DFT results

formula & symmetry & case & method & remark & result & lab value \\
\hline
Cs4KH5 & - & (11-20) slab, ~9 Å thick, indexed on the ordered crystal's axes, outermost Cs replaced by Rb & DFT-PBEsol & - & height between the outermost atoms 6.369 Å; distance from a replaced site to the nearest atom of the rest of the film 2.793 Å & - \\
Sc5SbP3Se & Cm & - & DFT-r2SCAN & - & theoretical band gap 0.00 eV & - \\
LiLa2TaO6 & R-3 & (11-20) surface, 8.5 Å film & HISS+SOC & doubtful: the cells may differ in a second way, such as a distortion that only some of them made, so their differences needn't come from the stated change & theoretical band gap 5.78 eV & - \\
ZrTi3Pd4In2Sb2 & C2 & - & DFT-HSE06 & - & hole mass (harmonic mean over directions) 0.767 m_e & - \\
tungstia (WO3) & Pbcm & N_O defect (site 1 of 3), substitution level 1/24 & DFT-PBEsol & doubtful & theoretical widest gap near the Fermi level 0.515 eV & undoped WO3 (P21/c): band gap 2.75 eV \\
Ca2Ni3CuGa4 & P-4m2 & neutral Vac_Ni defect (5-fold site), 30-atom host supercell & DFT-HSE06 & - & density of states within about 0.4 eV of the Fermi level 0.418 states/eV per atom & - \\
ZrSn3Se8 & P2/m & nanosheet, 2-layer & HISS & - & electron affinity 5.78 eV & - \\
LaAu(001) slab & Pnma & 8.9 Å thick & DFT-HSE06 & - & density of states within about 0.2 eV of the Fermi level 0.799 states/eV per atom & - \\
Ni3Cu & I4/mmm & neutral Vac_Ni defect (site 3 of 3), Ni-rich limit, 32-atom supercell & MACE-MPA-0 (machine-learned potential) & - & defect formation energy 1.38 eV & - \\
orthorhombic dicadmium stannate & - & Rh_Cd defect, substitution level 1/8 & DD-RSH-CAM & doubtful & theoretical widest gap near the Fermi level 2.408 eV & - \\
MgYSc4 & P4/mmm & (101) surface, 9.6 Å film & DFT-HSE06 & - & theoretical band gap 0.00 eV & - \\
Mg5Pd4In4(101) slab & I4/m & 9.9 Å thick & DFT-PBEsol & - & density of states within about 0.2 eV of the Fermi level 0.406 states/eV per atom & - \\
1T-silicon ditelluride & - & - & DFT-HSE06 & doubtful & density of states within about 0.4 eV of the Fermi level 0.280 states/eV per atom & - \\
Mg2CdZn2Se5 & R3m & (11-20) surface, 4.1 Å film & HLE16 & - & ionization energy 7.23 eV & - \\
ThPt4Ge12 & Im-3 & neutral Ge vacancy, 34-atom cell, from the pure elements & DFT-HSE06 & doubtful: it includes the strain energy of another functional's geometry & defect formation energy 1.76 eV & - \\
ZrNi6Al & P4/mmm & Zn_Ni defect (next to 4 Al and 8 Ni), substitution level 1/24 & DFT-PBEsol & - & density of states within about 0.4 eV of the Fermi level 0.498 states/eV per atom & - \\